Computed values

alpha-elemental tin (Fd$\bar{3}$m); DFT-r2SCAN; Sn–Sn nearest-neighbor distance: 2.84 Å